Computed values

- the aqueous oxidation of the Si-H bond of SiH-H on an edge of a ten-atom cage cut from silicon and capped with H, as on a (100) face (a cluster model of silicon) by peracetic acid, 3 further explicit waters, etchant at 1 mol/L, an alternative to the lowest path found, one-step oxidation: LC-ωPBE-D3(BJ)/SMD//B3LYP-D4 (remark: this method missed its lab check) largest free energy barrier at 25 °C measured from the reactants or any preceding minimum 165.6 kJ mol⁻¹
- the aqueous cleavage of the Si-N bond of Si(NH2)-NH at a corner of the cage Si4(NH)6, whose other corners bear H (a cluster model of silicon nitride) by H3PO4, 3 further explicit waters, etchant at 1 mol/L, direct path with no adduct: ωB97M-V/SMD//B3LYP-D4 (remark: this method missed its lab check; ωB97M-V's Si-N barriers are far below those from measured etch rates) largest free energy barrier at 25 °C measured from the reactants or any preceding minimum 17.0 kJ mol⁻¹, log10(k_Eyring/s⁻¹) per bond at 25 °C with 1 mol/L etchant 9.8
- aqueous cleavage of the Ge-H bond of GeH(GeH3)2-H (a cluster model of germanium) by water (helped by ethylenediamine), associative attack at 1 molar etchant, with 3 more water molecules included explicitly: LC-ωPBE-D3(BJ)/SMD//B3LYP-D4 (remark: this method missed its lab check; rough, as its top isn't a saddle; ωB97M-V's barriers for Ge and SiGe are far above those from measured etch rates) largest free energy barrier at 25 °C measured from the reactants or any preceding minimum 151.0 kJ mol⁻¹, log10(k_Eyring/s⁻¹) per bond at 25 °C with 1 mol/L etchant -13.7
- aqueous cleavage of the Al-O bond of Al(OH)2(H2O)-OSi(OH)3 (a cluster model of a silicate of Al) by two HF, 3 extra explicit H2O, [preassociated etchant] = 1 M, via initial coordination of the entering group to the metal: LC-ωPBE-D3(BJ)/SMD//B3LYP-D4 (remark: this method missed its lab check; the metal has fewer neighbors than in many solids, so may react far more easily than its film; the metal may hold too few waters; ωB97M-V's barriers on metals are below measured ones; forms with a further bridge, which can be much lower, were left out) largest free energy barrier at 25 °C measured from the reactants or any preceding minimum 40.8 kJ mol⁻¹, log₁₀(k_TST/s⁻¹) per bond (25 °C, [preassociated etchant] = 1 M) 5.6
- the aqueous cleavage of the Si-Si bond of SiH2(SiH3)-SiH3 (a cluster model of silicon) by HF2⁻, 3 further explicit waters, etchant at 1 mol/L, associative path: DLPNO-CCSD(T)/CBS//B3LYP-D4 plus ωB97M-V/SMD solvation (remark: this method missed its lab check; rough, as its top isn't a saddle) largest free energy barrier at 25 °C measured from the reactants or any preceding minimum 118.5 kJ mol⁻¹, log10(k_Eyring/s⁻¹) per bond at 25 °C with 1 mol/L etchant -8.0
- Si(CH3)(OH)2–OSiH3 + H2PO4⁻(aq) (Si–O cleavage, low-k SiCOH cluster model), associative attack at 1 molar etchant, with 3 more water molecules included explicitly: LC-ωPBE-D3(BJ)/SMD//B3LYP-D4 (remark: this method missed its lab check) largest free energy barrier at 25 °C measured from the reactants or any preceding minimum 68.5 kJ mol⁻¹, log10(k_Eyring/s⁻¹) per bond at 25 °C with 1 mol/L etchant 0.8
- OH⁻-mediated Sn–O bond scission in the SnO2 model cluster Sn(OH)2F-OSn(OH)3 in water, extra explicit H2O: 3, etchant: 1 mol/L, reaction type: hydrolysis: ωB97M-V/C-PCM//B3LYP-D4 (remark: this method missed its lab check; the metal has fewer neighbors than in many solids, so may react far more easily than its film; the metal may hold too few waters; ωB97M-V's barriers on metals are below measured ones; forms with a further bridge, which can be much lower, were left out) largest free energy barrier at 25 °C measured from the reactants or any preceding minimum 46.5 kJ mol⁻¹, log10(k_Eyring/s⁻¹) per bond at 25 °C with 1 mol/L etchant 4.6
- aqueous cleavage of the Si-N bond of Si(NH2)2F-NHSiH3 (a cluster model of silicon nitride) by NH2OH (by its O), associative attack at 1 molar etchant, with 3 more water molecules included explicitly: PBE0-D3(BJ)/SMD//B3LYP-D4 (remark: this method missed its lab check; probably overstates the barrier, as another protonated group would leave first; ωB97M-V's Si-N barriers are far below those from measured etch rates) largest free energy barrier at 25 °C measured from the reactants or any preceding minimum 54.0 kJ mol⁻¹, log10(k_Eyring/s⁻¹) per bond at 25 °C with 1 mol/L etchant 3.3
- aqueous reaction Si(OH)F2-NHSiH3 + HF2⁻ (Si–N scission, SiN_x cluster model), associative attack at 1 molar etchant, with 3 more water molecules included explicitly: ωB97M-V/SMD//B3LYP-D4 (remark: this method missed its lab check; ωB97M-V's Si-N barriers are far below those from measured etch rates) largest free energy barrier at 25 °C measured from the reactants or any preceding minimum 20.2 kJ mol⁻¹, log10(k_Eyring/s⁻¹) per bond at 25 °C with 1 mol/L etchant 9.3, dilute-limit log k at 25 °C (k = second-order Eyring rate constant per bond in M⁻¹ s⁻¹) 9.3
- aqueous oxidation of the Si-Si bond of Si(SiH3)(OH)2-SiH3 (a cluster model of silicon) by H2O2 with H3O⁺, stepwise oxidation mechanism, with 3 additional explicit waters, etchant as a preformed complex at 1 M: r2SCAN-D4/SMD//B3LYP-D4 (remark: this method missed its lab check) largest free energy barrier at 25 °C measured from the reactants or any preceding minimum 50.7 kJ mol⁻¹, log₁₀(k_TST/s⁻¹) per bond (25 °C, [preassociated etchant] = 1 M) 3.9
- aqueous Si-Ge scission with F⁻ as the etching species (Si(GeH3)2F-GeH3 cluster for SiGe), extra explicit waters: 3, etchant: 1 M, mechanism: associative, path: alternative to the lowest found: ωB97M-V/C-PCM//B3LYP-D4 (remark: this method missed its lab check; rough, as a constrained structure stands in for a saddle; ωB97M-V's barriers for Ge and SiGe are far above those from measured etch rates) largest free energy barrier at 25 °C measured from the reactants or any preceding minimum 46.3 kJ mol⁻¹
- H3O⁺-assisted HF attack on SiH(OH)2–OSiH3 (molecular model of hydrogen silsesquioxane) in water with cleavage of the Si–O bond, explicit solvation by 3 extra waters, 1 molar etchant in preassociated form, associative channel: DLPNO-CCSD(T)/CBS//B3LYP-D4 plus ωB97M-V/SMD solvation (remark: this method missed its lab check) largest free energy barrier at 25 °C measured from the reactants or any preceding minimum 64.4 kJ mol⁻¹, log₁₀(k_TST/s⁻¹) per bond (25 °C, [preassociated etchant] = 1 M) 1.5
- aqueous-phase oxidation of Ga(OH)2(H2O)-AsH2 (a model cluster for GaAs) with H2O2 at the Ga-As bond, multi-step oxidation in 1 M etchant, no added explicit water molecules: PBE0-D3(BJ)/SMD//B3LYP-D4 (remark: this method missed its lab check; B3LYP-D4 and ωB97M-V disagree, so the saddle may be misplaced; the metal has fewer neighbors than in many solids, so may react far more easily than its film; the metal may hold too few waters; ωB97M-V's barriers on metals are below measured ones) largest free energy barrier at 25 °C measured from the reactants or any preceding minimum 102.2 kJ mol⁻¹, log10(k_Eyring/s⁻¹) per bond at 25 °C with 1 mol/L etchant -5.1
- aqueous Ge-Si scission with F⁻ as the etching species (GeH(GeH3)(SiH3)-SiH3 cluster for SiGe), direct mechanism with no adduct intermediate, 3 additional explicit waters, etchant concentration 1 mol/L: PBE0-D3(BJ)/SMD//B3LYP-D4 (remark: this method missed its lab check; ωB97M-V's barriers for Ge and SiGe are far above those from measured etch rates) largest free energy barrier at 25 °C measured from the reactants or any preceding minimum 182.0 kJ mol⁻¹, log10(k_Eyring/s⁻¹) per bond at 25 °C with 1 mol/L etchant -19.1
- wet-etch step in which aqueous HCl cleaves the Si-H bond on silicon (modeled as the cluster SiH(SiH3)2-H), 1 M pre-complexed etchant, +3 explicit H2O, direct reaction, no adduct formed: LC-ωPBE-D3(BJ)/SMD//B3LYP-D4 (remark: this method missed its lab check) largest free energy barrier at 25 °C measured from the reactants or any preceding minimum 105.3 kJ mol⁻¹, log₁₀(k_TST/s⁻¹) per bond (25 °C, [preassociated etchant] = 1 M) -5.7
- the aqueous cleavage of the Si-N bond of Si(NH2)2F-NHSiH3 (a cluster model of silicon nitride) by HF2⁻, 3 further explicit waters, etchant at 1 mol/L, an alternative to the lowest path found, associative path: PBE0-D3(BJ)/SMD//B3LYP-D4 (remark: this method missed its lab check; ωB97M-V's Si-N barriers are far below those from measured etch rates) largest free energy barrier at 25 °C measured from the reactants or any preceding minimum 61.6 kJ mol⁻¹